ordered In₀.₇₅Ga₀.₂₅P (space group Amm2) (C2 atomic arrangement) was studied in HSEsol (remark: doubtful: it includes the strain energy of another functional's geometry), where its relative energy E_rel (reference: Amm2 ordering) equals -0.023 meV per atom.